Ca5Cd2 (space group C2/c) by MACE-MPA-0 (machine-learned potential) (remark: doubtful: it relaxed to a cell whose proportions differ from the given one's by over 8%) -> formation energy from the elements -0.20 eV atom⁻¹
Y2Zn2In (space group P4/mbm) by r²SCAN-L (remark: doubtful: it includes the strain energy of another functional's geometry) -> formation energy from the elements -0.47 eV atom⁻¹
Mn2CuC (space group R-3m) by mBEEF (remark: doubtful: it includes the strain energy of another functional's geometry) -> formation energy from the elements 0.07 eV atom⁻¹
C5H5FIN (space group P21/m) by rVV10 -> formation energy from the elements -0.30 eV atom⁻¹